First-principles data

compound	system	functional	remark	result
wurtzite CoO(0001) with 5.7 bridging OH per nm² (a model of cobalt's native oxide)	reaction C6H6N* + H* → aniline at a full inhibitor layer of aniline (bound by aniline + OH* → C6H6N* + H2O; 3.6 per nm²), 1.40 nm² cell	HSE06-D3(BJ)//r²SCAN+rVV10	r2SCAN+rVV10 missed its lab check on layers' densities and losses	energy change of reaction, with the products still adsorbed 0.74 eV
solution equilibrium Br^- + [Au(H2O)4]^3+ <=> [AuBr(H2O)3]^2+ + H2O with water as the solvent	-	r²SCAN-D4/SMD//B3LYP-D4 with 12 explicit outer waters	the same calculation in ωB97M-V/SMD missed its lab check; the method's mean absolute error on like measurements is 1.9 log units	log K for binding at 25 °C 9.9
interstitial Ru atom in amorphous SiOC with 9% C and no H	mean over cells' lowest sites	r²SCAN+rVV10 on r²SCAN geometries	not checked against measurements; the glass is a bond-switching model	(+1/+2) double donor level above the valence band 0.92 eV; (0/+1) donor level above the valence band 1.72 eV; (-1/0) acceptor level above the valence band 3.60 eV
the reaction BN* → B* + N* on Co/Si-terminated CoSi(100)	-	rev-vdW-DF2	this method missed its lab check; the saddle has no imaginary mode on a rigid slab	energy barrier for the surface reaction from the adsorbed initial state 1.76 eV
Ga-Zn-O in the amorphous phase (Ga:Zn at. ratio 5:1)	O atom (bonded to 3 Ga and 1 Zn; 2.62 Å from the defect) at interstitial H (charge -1; as H on metal; nearest metals Ga at 1.7 Å, Ga at 2.0 Å, Ga at 2.2 Å, Ga at 2.7 Å and Ga at 2.9 Å)	LAK on r²SCAN geometries	such values missed their lab check; a learned potential made the glass; usually not the lowest form at this charge	¹⁷O quadrupole coupling C_Q (eQV_zz/h) -1.47 MHz
the gas-phase ion-pair formation e⁻ + BOI → BI⁺ + O⁻ + e⁻	-	ωB97M-V//ωB97X-D3(BJ)	not checked against measurements	thermochemical threshold at 0 K 16.35 eV
gaseous CH3C(CH2)NH2	10 Pa in 100 Pa of N2	unimolecular rate theory on CCSD(T)//PBE0-D3(BJ)	the same calculation in ωB97M-V missed its lab check on main-group rates; faster routes may be missing	lg(k_upper / s⁻¹) at 100 °C, one-step unimolecular decomposition, sum over channels -35.4; lg(k_upper / s⁻¹) at 200 °C, one-step unimolecular decomposition, sum over channels -24.4; lg(k_upper / s⁻¹) at 300 °C, one-step unimolecular decomposition, sum over channels -17.3; lg(k_upper / s⁻¹) at 400 °C, one-step unimolecular decomposition, sum over channels -12.2; minimum possible temperature for the overall single-step unimolecular decomposition rate to reach 0.01 s⁻¹ 765 °C
2H-AlN	ruthenium-for-aluminum substitution (Ru_{Al}), net spin 0 μB at charge +1 and 1 μB at charge 0	HISS	such values missed their lab check	vertical PL energy, conduction band electron captured by the defect at q = +1 2.70 eV; E_abs for electron photoemission to the conduction band from q = 0 (vertical) 4.42 eV; Eem for hole capture at q = 0 (vertical, if radiative) 2.20 eV; vertical photoionization energy for hole emission from charge state +1 3.92 eV
amorphous SiO2 on amorphous InGaZnO4	O atom (bonded to 1 H at 0.97 Å, 2 Zn at 2.05 to 2.15 Å and 1 In at 2.30 Å; bonded to the added H; 5.2 Å into the amorphous InGaZnO4 from the interface) at interstitial H (charge +1; 6.0 Å into the amorphous InGaZnO4 from the interface) in a stack	PBEsol ΔSCF on HSE06 geometries	atoms' shifts narrowly missed their lab check; one small model of the interface	ΔBE(O 1s) vs. the interior mean of defect-free amorphous InGaZnO4 1.33 eV; O 1s initial-state shift with respect to the average binding energy in the interior of the amorphous InGaZnO4 without the defect 0.74 eV; ΔBE(O 1s), final-state component, w.r.t. avg. BE inside defect-free a-InGaZnO4 0.59 eV
AlF2I(ads) on Al3Ti(110) with Al termination	-	optB88-vdW//rev-vdW-DF2	the same calculation in rev-vdW-DF2 missed its lab check on binding energies	adsorption free energy in the harmonic approximation at 200 °C and 10 Pa -0.93 eV; adsorption free energy in the harmonic approximation at 300 °C and 10 Pa -0.66 eV; adsorption free energy in the harmonic approximation at 400 °C and 10 Pa -0.39 eV
dissociative ionization of gaseous RhF2(NH2) by electron impact to give RhF2 + NH2⁺ + 2 e⁻	-	ωB97M-V//ωB97X-D3(BJ)	not checked against measurements; a ground state's spin is unsure	thermochemical threshold at 0 K 12.90 eV
gas-phase dissociative ionization e⁻ + ZnEtF → ZnEt + F⁺ + 2 e⁻	-	r²SCAN-D4//ωB97X-D3(BJ)	not checked against measurements	thermochemical threshold at 0 K 22.96 eV
CH3CH(CH2)CH3 adlayer on the Al-terminated RuAl (100) facet	1.07 nm² cell	optB88-vdW//rev-vdW-DF2	not checked against measurements	E_form per adsorbate (mean, 0.9 nm⁻², reference states CH4(g), H2(g)) 1.73 eV; E_form per adsorbate (mean, 1.9 nm⁻², reference states CH4(g), H2(g)) 1.68 eV; E_form per adsorbate (mean, 2.8 nm⁻², reference states CH4(g), H2(g)) 1.62 eV; E_form per adsorbate (mean, 3.7 nm⁻², reference states CH4(g), H2(g)) 1.63 eV; E_form per adsorbate (mean, 4.7 nm⁻², reference states CH4(g), H2(g)) 1.91 eV; E_form per adsorbate (mean, 5.6 nm⁻², reference states CH4(g), H2(g)) 2.32 eV
amorphous oxide with a metal composition of In:Ga:Zn = 3:1:2	Zn atom (with a share of the trapped electrons; neighbours O at 1.98, 1.99 and 2.04 Å; nearest metal Ga at 2.42 Å; 2.37 Å from the defect) at interstitial H (charge -1; as a hydroxyl; nearest metals Zn at 2.4 Å, Zn at 2.4 Å, Zn at 2.5 Å, In at 2.8 Å and In at 2.9 Å)	HSE06 on r²SCAN geometries	such values missed their lab check; a learned potential made the glass; metals trap two of the electrons, and in HSE06 such forms are almost never as stable as charge +1; the sign means little, as η is near 1	⁶⁷Zn C_Q -12.8 MHz; asymmetry parameter η of the electric field gradient tensor 0.84
removal of one neutral hydrogen atom from gaseous MoH2Cl3⁻ to leave MoHCl3⁻	-	ωB97M-V//ωB97X-D3(BJ)	not checked against measurements	ΔE of dissociation at 0 K 2.00 eV
dehydrated surface of amorphous SiO2 bearing strained, exposed Si centers and 1.4 free OH groups per square nanometer	reaction O-H* + GeCl4 → O-GeCl3* + HCl, 1.45 nm² cell, gas at 10 Pa	transition-state theory on rev-vdW-DF2//r²SCAN+rVV10	not checked against measurements; one patch of a glass that a learned potential made; the slab has a lower form	Arrhenius activation energy for desorption of the gaseous product at 250 °C 0.17 eV; log10(k_des/s⁻¹) of the gaseous product at 250 °C 12.7